DFT results

nitrogen incorporated in place of oxygen in an amorphous oxide of In, Ga and Zn in the atomic ratio 3:2:1, O site, pre-defect bonds to In of 2.08/2.13/2.27 Å, E$_{F}$ = E$_{C}$, vs. ½N$_{2}$ and ½O$_{2}$
functional: HSE
remark: a learned potential made the glass; not checked against measurements, and a related check on crystals missed; one site in one model
defect formation energy E^f[X^q] for q = +1: 5.09 eV
defect formation energy E^f[X^q] for q = -1: 3.59 eV

Ni(CH3CH(CH2)NCHCHNCH(CH3)CH3) adsorbed on Ni-terminated δ-Ni2Si(100) (axes b < a < c)
functional: RPBE//rev-vdW-DF2
remark: the same calculation in rev-vdW-DF2 missed its lab check
energy of formation from Ni(s), CH$_{4}$(g), NH$_{3}$(g) and H$_{2}$(g): 10.09 eV

CF$_{2}$C(O)CC(CF$_{3}$)O* on Cu(111)
functional: optB88-vdW//rev-vdW-DF2
remark: the same calculation in rev-vdW-DF2 missed its lab check
formation energy relative to H$_{2}$O(g), CH$_{4}$(g), HF(g) and H$_{2}$(g): 10.40 eV

atomic Al adsorbed on Ru(10-15)
functional: RPBE//rev-vdW-DF2
remark: the same calculation in rev-vdW-DF2 missed its lab check
formation energy referenced to solid Al: -1.61 eV

chlorine incorporated in place of oxygen in an amorphous oxide of In, Ga and Zn in the atomic ratio 1:3:2, O site, d(O–Ga) = 1.82, 1.88 Å and d(O–Zn) = 1.94 Å in the pristine structure, E$_{F}$ = E$_{CBM}$, chemical potentials from ½Cl$_{2}$ and ½O$_{2}$
functional: HSE
remark: a learned potential made the glass; not checked against measurements; one site in one model; the ion has left its site, so it's more like an interstitial near a neutral vacancy
defect formation energy E^f[X^q] for q = -1: 2.95 eV

F on O's site in amorphous InGaZnO4 of low density (4.75 g/cm³), at an O site originally bonded to Ga at 1.82 Å, In at 2.07 Å, In at 2.17 Å, Fermi level at the conduction band minimum, against ½F2 and ½O2
functional: HSE06 (relaxed in HSE06)
remark: a learned potential made the glass; not checked against measurements; one site in one model
defect formation energy E^f[X^q] for q = +1: -0.42 eV
defect formation energy E^f[X^q] for q = -1: -0.65 eV

SiCl on the Si-terminated (021) facet of TiSi$_{2}$ in the C49 structure (axis convention a < c < b)
functional: rev-vdW-DF2
remark: this method missed its lab check
E$_{form}$ (ref. SiH$_{4}$(g), HCl(g), H$_{2}$(g)): -1.55 eV

CH$_{2}$C* on Mo(321)
functional: optB88-vdW//rev-vdW-DF2
remark: the same calculation in rev-vdW-DF2 missed its lab check
formation energy ΔE$_{f}$ with respect to gaseous CH$_{4}$ and H$_{2}$: 1.18 eV

Co(CH3CH(CH3)NCHCNCH(CH3)CH3) adsorbed on Co/Si-terminated CoSi(100) precovered with 12.8 Si per nm², 1.56 nm² cell
functional: RPBE//rev-vdW-DF2
remark: the same calculation in rev-vdW-DF2 missed its lab check on clean surfaces
energy of formation from Co(s), CH$_{4}$(g), NH$_{3}$(g) and H$_{2}$(g): 8.98 eV
change in adsorption energy relative to the clean surface (positive = weaker binding): -0.59 eV

Ni(EtCp) adsorbed on Ni(111)
functional: optB88-vdW//rev-vdW-DF2
remark: the same calculation in rev-vdW-DF2 missed its lab check
formation energy w.r.t. Ni(s) + CH$_{4}$(g) + H$_{2}$(g): 6.02 eV

hydrogen-occupied oxygen vacancy (one H) in a-In-Ga-Zn-O, metal atomic ratio In:Ga:Zn = 3:1:2, averaged over sites, Fermi level at E$_{C}$, chemical potentials from ½O$_{2}$ and ½H$_{2}$
functional: HSE06 (relaxed in HSE06)
remark: a learned potential made the glass; not checked against measurements; some of its traps are shallow in r2SCAN, and may ionise in a larger cell
defect formation energy E^f[X^q] for q = -1: 4.66 eV

SiCH2CHCH2 adsorbed on the Si-terminated NiSi2(111) surface
functional: r2SCAN+rVV10//rev-vdW-DF2
remark: the same calculation in rev-vdW-DF2 missed its lab check
E$_{form}$ (ref. CH$_{4}$(g), SiH$_{4}$(g), H$_{2}$(g)): 2.38 eV

an O vacancy near the interface of amorphous Al2O3 on amorphous InGaZn4O7, 2.1 Å into the amorphous Al2O3 from interface 2, at a site bonded to 3 Al, Fermi level at the VBM of amorphous InGaZn4O7, against O2 molecules
functional: HISS
remark: one site in one model; a nearby site is lower; a lower state of another sort isn't counted; a lower structure may be missing; not checked against measurements
E^f (q = +2): -0.67 eV

Ta((CH$_{3}$)$_{3}$CN) adsorbed on Al-terminated Al$_{3}$Ta(110)
functional: RPBE//rev-vdW-DF2
remark: the same calculation in rev-vdW-DF2 missed its lab check
energy of formation from Ta(s), CH$_{4}$(g), NH$_{3}$(g) and H$_{2}$(g): 4.32 eV

AlHCl adsorbate on RuAl(100), Al-terminated
functional: rev-vdW-DF2
remark: this method missed its lab check
formation energy relative to Al(s) and HCl(g): -1.88 eV

H at an O vacancy site in amorphous In Zn oxide with In and Zn in the atomic ratio 1:1, mean over 3 sites with 4 In around the site, Fermi level at the conduction band minimum, against ½O2 and ½H2
functional: HSE
remark: a learned potential made the glass; not checked against measurements
defect formation energy E^f[X^q] for q = +1: 2.63 eV

CH$_{3}$C(C)C* on Rh(111)
functional: RPBE//rev-vdW-DF2
remark: the same calculation in rev-vdW-DF2 missed its lab check
formation energy ΔE$_{f}$ with respect to gaseous CH$_{4}$ and H$_{2}$: 5.46 eV

CH$_{2}$C on the Ni/Si-terminated (111) surface of NiSi
functional: r2SCAN+rVV10//rev-vdW-DF2
remark: the same calculation in rev-vdW-DF2 missed its lab check
formation energy ΔE$_{f}$ with respect to gaseous CH$_{4}$ and H$_{2}$: 1.94 eV

cyclo-C(CHC)CCHCHCH adsorbed on Ir(111)
functional: RPBE//rev-vdW-DF2
remark: the same calculation in rev-vdW-DF2 missed its lab check
formation energy ΔE$_{f}$ with respect to gaseous CH$_{4}$ and H$_{2}$: 9.74 eV

cyclo[CCCHCHCH] adsorbed on Mo/N-terminated β-Mo2N(001)
functional: RPBE//rev-vdW-DF2
remark: the same calculation in rev-vdW-DF2 missed its lab check
formation energy ΔE$_{f}$ with respect to gaseous CH$_{4}$ and H$_{2}$: 6.26 eV

interstitial O in amorphous In-Ga oxide (In:Ga = 3:1), at a site where it rests at charge 0 as a peroxide ion, with O bonded to In at 2.11 Å, In at 2.13 Å, and O bonded to In at 2.12 Å, Ga at 2.14 Å, Fermi level at the conduction band minimum, against ½O2
functional: DD-PBE0
remark: a learned potential made the glass; not checked against measurements, and a related check on crystals missed; a single hole may be bound too weakly; one site in one model
defect formation energy E^f[X^q] for q = -1: 0.70 eV

AlH3F adsorbed on Al-terminated Al3Ti(110)
functional: RPBE//rev-vdW-DF2
remark: the same calculation in rev-vdW-DF2 missed its lab check; some starts fell apart, so it may be short-lived
formation energy w.r.t. Al(s) + HF(g) + H$_{2}$(g): -1.66 eV

NH* on W(110)
functional: rev-vdW-DF2
remark: this method missed its lab check
formation energy ΔE$_{f}$ with respect to gaseous NH$_{3}$ and H$_{2}$: -1.60 eV

cyclo-C(CH$_{3}$)(NCH$_{3}$)N(CH$_{3}$)SiH adsorbed on Co(0001)
functional: r2SCAN+rVV10//rev-vdW-DF2
remark: the same calculation in rev-vdW-DF2 missed its lab check; some starts fell apart, so it may be short-lived
formation energy relative to CH$_{4}$(g), NH$_{3}$(g), SiH$_{4}$(g) and H$_{2}$(g): 3.58 eV

a-Ga-Zn-O (Ga:Zn = 1:5) containing an Cl_i defect, averaged across sites, E$_{F}$ at the CBM, relative to half the Cl$_{2}$ energy
functional: HSE
remark: a learned potential made the glass; not checked against measurements
defect formation energy E^f[X^q] for q = -1: -1.37 eV

Co(iPr-amd) adsorbed on Co/Si-terminated CoSi2(110), iPr-amd: N,N'-diisopropylacetamidinate
functional: optB88-vdW//rev-vdW-DF2
remark: the same calculation in rev-vdW-DF2 missed its lab check
energy of formation from Co(s), CH$_{4}$(g), NH$_{3}$(g) and H$_{2}$(g): 4.21 eV

nitrogen incorporated in place of oxygen in an amorphous oxide of In, Ga and Zn in the atomic ratio 2:3:1, O site, d(O–Ga) = 1.84, 1.87 Å and d(O–In) = 2.07 Å in the pristine structure, E$_{F}$ = E$_{CBM}$, chemical potentials from ½N$_{2}$ and ½O$_{2}$
functional: HISS
remark: a learned potential made the glass; not checked against measurements, and a related check on crystals missed; a single hole may be bound too weakly; one site in one model
defect formation energy E^f[X^q] for q = 0: 4.63 eV

RuH(PF$_{3}$)$_{4}$ adsorbed on Ru/Si-terminated CsCl-type RuSi(110)
functional: r2SCAN+rVV10//rev-vdW-DF2
remark: the same calculation in rev-vdW-DF2 missed its lab check; some starts fell apart, so it may be short-lived
energy of formation from Ru(s), HF(g), PH$_{3}$(g) and H$_{2}$(g): -9.81 eV

interstitial Cl in amorphous In-Ga oxide (In:Ga = 1:1), at a site where it rests at charge -1 as a chloride ion, with Cl bonded to In at 2.63 Å, In at 2.67 Å, Ga at 2.70 Å, Fermi level at the conduction band minimum, against ½Cl2
functional: r²SCAN
remark: a learned potential made the glass; not checked against measurements; one site in one model
defect formation energy E^f[X^q] for q = -1: -0.90 eV

nitrogen substituting for oxygen in amorphous indium gallium oxide with In:Ga = 1:5, O site, d(O–Ga) = 1.87, 1.89 Å and d(O–In) = 2.13 Å in the pristine structure, E$_{F}$ = E$_{CBM}$, chemical potentials from ½N$_{2}$ and ½O$_{2}$
functional: DD-PBE0
remark: a learned potential made the glass; not checked against measurements, and a related check on crystals missed; one site in one model
defect formation energy E^f[X^q] for q = +1: 6.07 eV
defect formation energy E^f[X^q] for q = -1: 2.87 eV

CH2 adsorbed on Si-terminated ZrSi2(021) (axes c < a < b)
functional: r2SCAN+rVV10//rev-vdW-DF2
remark: the same calculation in rev-vdW-DF2 missed its lab check
formation energy ΔE$_{f}$ with respect to gaseous CH$_{4}$ and H$_{2}$: 0.51 eV

fluorine incorporated in place of oxygen in an amorphous oxide of In, Ga and Zn in the atomic ratio 4:2:3, averaged over sites, Fermi level at E$_{C}$, chemical potentials from ½F$_{2}$ and ½O$_{2}$
functional: r²SCAN
remark: a learned potential made the glass; not checked against measurements; some of its traps are shallow in r2SCAN, and may ionise in a larger cell
defect formation energy E^f[X^q] for q = -1: 0.69 eV